Simulation summary

CuAl7 (space group P4/mmm), neutral Al vacancy (site 1 of 4), 32-atom cell | GGA-PBEsol | mean density of states in a window of roughly ±0.4 eV centred on E$_F$: 0.388 states/eV per atom
Sc2SbBi (space group Pbcm), Se substituting for Bi, 1 in 8 | HSE12s | mean density of states in a window of roughly ±0.4 eV centred on E$_F$: 0.228 states/eV per atom
Y$_2$TeSe (space group R3m), neutral tellurium-on-selenium antisite defect, 28-atom supercell | BEEF-vdW (remark: doubtful: the average over energy may be far from the value at the Fermi level itself, and can even change the other way) | mean density of states in a window of roughly ±0.4 eV centred on E$_F$: 0.380 states/eV per atom
IrTaHf$_2$ (space group P4/mmm), platinum on the iridium site, 1 out of 8 | r²SCAN | mean density of states in a window of roughly ±0.4 eV centred on E$_F$: 0.783 states/eV per atom
HfMoN (space group P4/nmm), O substituting for N, 1 in 8 | GGA-PBEsol | mean density of states in a window of roughly ±0.4 eV centred on E$_F$: 0.385 states/eV per atom
W$_7$Nb (space group R$\bar{3}$m), neutral niobium-on-tungsten antisite defect (site 2 of 3), 32-atom supercell | r²SCAN | mean density of states in a window of roughly ±0.4 eV centred on E$_F$: 0.381 states/eV per atom
AuPd (space group C2/m), neutral hydrogen in an interstitial position, 36-atom supercell | r2SCAN+SOC (remark: doubtful: the average over energy may be far from the value at the Fermi level itself, and can even change the other way) | mean density of states in a window of roughly ±0.4 eV centred on E$_F$: 0.724 states/eV per atom
Co$_6$MnP$_4$ (space group P$\bar{6}$m2) | r2SCAN+rVV10 | mean density of states in a window of roughly ±0.4 eV centred on E$_F$: 0.488 states/eV per atom | electron spin polarization in an energy window around E$_F$: -27.48 % | largest atomic spin magnetic moment: 3.969 Bohr magnetons